Compound, Space group, Functional, Shear modulus [GPa], Elastic modulus (E) [GPa]
AlNi2Tb2, "Immm, no. 71", DFT (r2SCAN), 37, 99
TbPd2Zn, Fm-3m, DFT (PBE), 3.5, 10
MgYB6, "Cmmm, no. 65", DFT (r2SCAN), 105, 255
V2CP MAX phase, "P63/mmc, no. 194", DFT (r2SCAN), 163.8, 400
Yb4As2O, I4/mmm, DFT (r2SCAN), 46.3, 114
Y2HgO2Cl4, P21, DFT (r2SCAN), 13, 32
TlHgSi5As3, "R3m, no. 160", r²SCAN+rVV10, 18, 45
CoYbH3, "Pm-3m, no. 221", DFT (r2SCAN), 68, 168
LuCo2Ge2, I4/mmm, DFT (r2SCAN), 82, 209
FeO(OH), P213, r²SCAN+U, 99, 250
SnInBa, "P63/mmc, no. 194", DFT (r2SCAN), 22, 54
InTl2NaF6, "Fm-3m, no. 225", r²SCAN+rVV10, 25, 65
WNiN2, "P-6m2, no. 187", DFT (PBE), 71, 195
ordered Cs0.5Na0.5H, "P4/nmm, no. 129", DFT (r2SCAN), 6.8, 18
Ni3Ti, "P63/mmc, no. 194", DFT (r2SCAN), 94, 246
D019 yttrium trialuminide, "P63/mmc, no. 194", DFT (PBE), 41, 102
CrMnGeO6, "Pnc2, no. 30", r²SCAN+U, 143, 360
V2LiO4 spinel, -, DFT (r2SCAN), 69, 180
BaMnGe, P4/nmm, DFT (r2SCAN), 23, 56
AuCuS, "Cmcm, no. 63", r²SCAN+rVV10, 21, 58
norbergite-type Fe3BO6, -, r²SCAN+U, 94.1, 244
holmium nickelate, "Pnma, no. 62", DFT (PBE), 72, 192
rock-salt ScN, Fm-3m, DFT (PBE), 156, 372
SrB6O10, P1, DFT (r2SCAN), 127, 304
lithium orthoplumbate, "Cmcm, no. 63", DFT (r2SCAN), 41, 104
half-Heusler MgPdSb, F-43m, DFT (r2SCAN), 31.9, 86
TiBH, "P63/mmc, no. 194", DFT (PBE), 149, 356
TlYCa, "P63/mmc, no. 194", DFT (r2SCAN), 26.1, 66
MnCrO4H, "Pm, no. 6", r²SCAN+U, 129, 317
VSb2O6(OH), P-1, r²SCAN+U, 54, 144
CdBiTlTe3, "P63mc, no. 186", r²SCAN+rVV10, 12, 33
CuTiSi, "Pnma, no. 62", DFT (PBE), 77, 197